Simulation summary

formula; symmetry; system; experimental value; theory; remark; result
Co8Cu; I4/mmm; -; -; DFT-PBEsol; -; "DOS near EF (about ±0.2 eV) 1.031 states/eV per atom; spin polarization near the Fermi level -68.98 %; isotropic shear modulus μ (Hill approximation) 106.5 GPa; modulus of elasticity (Hill average) 277.1 GPa; C11 412.8 GPa; C12 95.53 GPa"
Nb5Mo4Ru; P4/mmm; (110) surface, 9.0 Å film; -; GAM; doubtful: it includes the strain energy of another functional's geometry; surface energy γ 3.02 J/m^2
tetragonal Rb₂HgO₂; #139; -; -; DFT-PBEsol; -; heat of formation -1.08 eV atom⁻¹
monoclinic Ca₂O₂Cl₃; #12; (010) slab, slab thickness = 4.0 Å; -; DFT-HSE06; doubtful: it includes the strain energy of another functional's geometry; surface energy γ 0.23 J/m^2
orthorhombic Ba₂CdSe₃; #62; Ga on the Cd site, 1/8 substitution; -; PET-MAD-S 1.6+D3(BJ) (machine-learned potential); -; substitutional energy 0.36 eV
orthorhombic SrSnS₂; #31; (100) slab, slab thickness = 4.1 Å; -; WC; doubtful: it includes the strain energy of another functional's geometry; surface energy γ 0.52 J/m^2
rhombohedral CdS; #160; (112̄0) slab, slab thickness = 8.2 Å; CdS (P63mc): electron affinity = 4.5 eV; DFT-r2SCAN; -; electron affinity 4.11 eV
trigonal NaSrGaF₆; #149; -; -; SevenNet-0 (machine-learned potential); -; incompressibility 53 GPa
Nb8As3P5; Pmm2; Sb substituting for P (site 3 of 5), 20% Sb; -; vdW-DF3-opt2; -; DOS near EF (about ±0.4 eV) 0.349 states/eV per atom
tetragonal ordered TaVGe₀.₅Si₀.₅; #99; In on the Ge site, 1/4 substitution; -; PET-OMAD-S (machine-learned potential); -; substitutional energy 2.37 eV
CaMgAu₂; -; (101̄0)-oriented film, roughly 9 angstroms thick, using the ordered phase's crystallographic axes, outermost gold atoms replaced by palladium; -; DFT-PBEsol; -; work function 3.27 eV
hexagonal Mg₄IrPtAl₂; #187; Ag on the Pt site, 1/4 substitution; -; DFT-r2SCAN; -; DOS near EF (about ±0.4 eV) 0.385 states/eV per atom
orthorhombic VNb₂TaO₈; #44; (010) slab, slab thickness = 6.8 Å; -; DFT-r2SCAN; not the ground state; surface energy γ 0.70 J/m^2
ZrAgZn2; Fm-3m; (110) surface, 4.5 Å film; -; DFT-PBEsol; -; DOS near EF (about ±0.2 eV) 0.627 states/eV per atom
AcOH; R-3m; (10-10) surface, 6.0 Å film; -; BEEF-vdW; -; valence band maximum below the vacuum level 4.21 eV
cubic CrMn₂Ni; #225; -; -; DFT-PBEsol; doubtful; cell volume per atom 11.2 Å³/atom
cubic ordered Mg₀.₅Zn₀.₅Ag; #225; Pb on the Mg site, 1/8 substitution; -; DFT-r2SCAN; -; substitutional energy 1.39 eV
cubic V; #229; (101̄1) slab, slab thickness = 10.2 Å; V (bcc, Im-3m): work function = 4.3 eV (photoelectric emission); HISS; -; work function 5.02 eV
orthorhombic Sc₆PtCu₅; #65; neutral H interstitial, 36-site supercell; -; DFT-HSE06; -; DOS near EF (about ±0.4 eV) 0.495 states/eV per atom
tetragonal TiPt₂Al; #123; (110) slab, slab thickness = 6.0 Å; -; DFT-HSE06; -; calculated electronic band gap 0.00 eV
orthorhombic Zn₄As₂Se; #63; Sb on the Zn site (4-fold site), 1/16 substitution; -; DFT (LDA); doubtful: the moment doesn't fit the electron count, so bands are partly filled on this k-mesh; "net spin magnetic moment per cell 0.537 μB; highest spin magnetic moment among all atomic sites 0.297 μB"
tetragonal YNi₄As₂; #136; neutral Ni on the As site, 28-site supercell; -; DFT-HSE06; -; DOS near EF (about ±0.4 eV) 0.498 states/eV per atom
monoclinic MgNi₆In₅; #12; (100) slab, slab thickness = 6.5 Å; -; DFT-PBEsol; -; DOS near EF (about ±0.2 eV) 0.589 states/eV per atom
TaRhNiCu; I-4m2; -; -; DFT-PBEsol; -; "DOS near EF (about ±0.2 eV) 0.452 states/eV per atom; ⟨vF⟩ 4.685 10⁵ m/s; isotropic shear modulus μ (Hill approximation) 90.68 GPa; modulus of elasticity (Hill average) 241.9 GPa; C11 299.4 GPa; C12 207.0 GPa"